Calculated properties

Compound; Space group; System; Method; Remark; Result
Ba₃SrSn₂O₈ (barium strontium tin oxide); #8; -; DFT (PBEsol); -; average electron effective mass 0.38 mₑ
Sc₂Se (scandium selenide); #62; (100)-oriented surface, film thickness 7.2 Å; HSE06 hybrid DFT; doubtful: it includes the strain energy of another functional's geometry; γ_surf 0.83 J/m2
Sn₈Ge₃Si₅; #6; In replacing Sn (site 7 of 8), 1 out of 16; HSE06 hybrid DFT; -; near-Fermi-level density of states (DOS, window half-width ≈ 0.4 eV) 0.091 states/eV per atom
intermetallic Ti₂InAl; #123; Mo replacing Ti, 1 out of 16; optPBE-vdW; doubtful: it includes the strain energy of another functional's geometry; ΔE_sub 0.69 eV